Computed values

FeMn2B2 [P4/mbm] was studied in DFT-PBEsol, where its current weighted mean free path at 300 K equals 3.2 nm and its currents spin polarisation towards the majority equals -2 %. Within DFT-PBEsol, InCo3N [Pm-3m] is found to have a current weighted mean free path at 300 K of 6.9 nm and a currents spin polarisation towards the majority of 20 %. Within DFT-PBEsol, Heusler Ru2MnGa [Fm-3m] is found to have a current weighted mean free path at 300 K of 10 nm and a size of the currents spin polarisation of 0.0 %. Within DFT-PBEsol, PdNi8 [I4/mmm] is found to have a current weighted mean free path at 300 K of 63 nm and a currents spin polarisation towards the majority of 78 %. AuPd2Mn [P4/mmm] was studied in DFT-PBEsol, where its current weighted mean free path at 300 K equals 47 nm and its currents spin polarisation towards the majority equals 63 %. Within DFT-PBEsol, IrCo8 [I4/mmm] is found to have a current weighted mean free path at 300 K of 15 nm and a currents spin polarisation towards the majority of 71 %. neptunium dodecaboride (NpB12) [Fm-3m] was studied in DFT-PBEsol, where its current weighted mean free path at 300 K equals 17 nm and its currents spin polarisation towards the majority equals -54 %. Within DFT-PBEsol, NiPt [I41/amd] is found to have a current weighted mean free path at 300 K of 26 nm and a currents spin polarisation towards the majority of 53 %. Fe3Ge [Fm-3m] was studied in DFT-PBEsol, where its current weighted mean free path at 300 K equals 15 nm and its currents spin polarisation towards the majority equals 60 %. L12 CuNi3 was studied in DFT-PBEsol, where its current weighted mean free path at 300 K equals 51 nm and its currents spin polarisation towards the majority equals 72 %. Within DFT-PBEsol, AlPtMn [P6_3/mmc] is found to have a current weighted mean free path at 300 K of 12 nm and a currents spin polarisation towards the majority of 53 %. Within DFT-PBEsol, AlPt4Ni3 [I4/mmm] is found to have a current weighted mean free path at 300 K of 11 nm and a currents spin polarisation towards the majority of 40 %. Within DFT-PBEsol, AuMn [P4/mmm] is found to have a current weighted mean free path at 300 K of 6.4 nm and a size of the currents spin polarisation of 0.0 %. Within DFT-PBEsol, L21 InMnCu2 is found to have a current weighted mean free path at 300 K of 13 nm and a currents spin polarisation towards the majority of 72 %. ScFe2 [Fd-3m] was studied in DFT-PBEsol, where its current weighted mean free path at 300 K equals 7.2 nm and its currents spin polarisation towards the majority equals -37 %. Within DFT-PBEsol, Al2Mn [Cmcm] is found to have a current weighted mean free path at 300 K of 5.8 nm and a size of the currents spin polarisation of 0.0 %. Within DFT-PBEsol, Co6Ge2B [Amm2] is found to have a current weighted mean free path at 300 K of 1.1 nm and a size of the currents spin polarisation of 0.0 %. Within DFT-PBEsol, Co4N [Pm-3m] is found to have a current weighted mean free path at 300 K of 5.6 nm and a currents spin polarisation towards the majority of 43 %. Mn2CoIn [Imm2] was studied in DFT-PBEsol, where its current weighted mean free path at 300 K equals 5.1 nm and its size of the currents spin polarisation equals 0.0 %. half-Heusler MnNiSb [F-43m] was studied in DFT-PBEsol, where its current weighted mean free path at 300 K equals 17 nm and its currents spin polarisation towards the majority equals 100 %. Within DFT-PBEsol, Ni5Ir [P-62m] is found to have a current weighted mean free path at 300 K of 11 nm and a currents spin polarisation towards the majority of 63 %. AlCoFe2 [Immm] was studied in DFT-PBEsol, where its current weighted mean free path at 300 K equals 11 nm and its currents spin polarisation towards the majority equals 57 %. Within DFT-PBEsol, Rh2Eu [Fd-3m] is found to have a current weighted mean free path at 300 K of 6.4 nm and a currents spin polarisation towards the majority of -53 %. In3Rh4Mn [P4/mmm] was studied in DFT-PBEsol, where its current weighted mean free path at 300 K equals 36 nm and its currents spin polarisation towards the majority equals 7 %.